| Formula | System | Theory | Maximum attractive force on the departing H atom [eV/Å] | Vertical rise Δz of H at maximum force [Å] | Polar ejection angle θ as the H clears the surface [degrees] | Tangential kinetic energy of the hydrogen atom as it breaks free of the surface [eV] | Substrate kinetic energy as the hydrogen atom escapes from the surface [eV] | Maximum substrate atom displacement at the moment of H escape [Å] |
|---|---|---|---|---|---|---|---|---|
| β-Si$_3$N$_4$(0001) with 6.0 F per nm² alongside 6.0 NH per nm² | recoil ejection of H from the surface, kick 25° from the outward normal at a random open azimuth to the H atom, which has 1 H-N bond to the surface and lies 0.45 Å below the highest atom, 1.50 nm² cell at 0 K, one trajectory after a recoil of 5.845 eV | r2SCAN molecular dynamics | 5.52 | 0.47 | 34 | 0.16 | 0.19 | 0.16 |